First-principles data

compound & symmetry & system & functional & remark & largest spin moment on one atom [μB] \\
\hline
(010) WZrMn2O8 surface & Cmmm & 3.5 Å film & HSEsol & not the ground state & 3.488 \\
Ba2ZrTiN4 & P4mm & C substituting for N (next to 1 Zr), 1 in 16 & r2SCAN+rVV10 & - & 0.336 \\
Ru2ZnCa7O12 & R32 & - & DFT-HSE06 & - & 1.547 \\
(010) NiMnIn2O6 surface & P2_1/c & 5.3 Å film & vdW-DF2 & - & 2.624 \\
TaFeSr2O6 & - & (010) film, about 11 Å thick & DFT-PBEsol & not the ground state & 3.798 \\
Cr3InMg2S8 & R-3m & - & DFT (LDA) & not the ground state & 3.244 \\
RbMgCrBr6 & - & (11-20) film, about 10 Å thick, with Cl for the outermost Br & DFT-HSE06 & - & 3.034 \\
(11-20) CrMgRbF6 surface & P312 & 5.2 Å film & r2SCAN+rVV10 & - & 2.440 \\